DFT results

Within rev-vdW-DF2, InHO [P-1] is found to have a heat of formation of -0.80 eV atom⁻¹. Within DFT-PBEsol, MgSn2PbTe4 [Pmm2] is found to have a heat of formation of -0.42 eV atom⁻¹. ZnBa3O4 [Amm2] was studied in MACE-MPA-0 (machine-learned potential), where its heat of formation equals -2.19 eV atom⁻¹. TaMoCo5Pt [P1] was studied in DFT-PBEsol, where its heat of formation equals -0.24 eV atom⁻¹. Within optPBE-vdW, HgCuAgGeTe4 [I-4] is found to have a heat of formation of -0.07 eV atom⁻¹. In2Hg2MgSr [P-3m1] was studied in WC, where its heat of formation equals -0.35 eV atom⁻¹. Within rVV10, C28H14Br2N4 [P-1] is found to have a heat of formation of -0.01 eV atom⁻¹. Pb3Cd3LaCe [P-4m2] was studied in revTPSS (remark: doubtful: it includes the strain energy of another functional's geometry), where its heat of formation equals -0.35 eV atom⁻¹.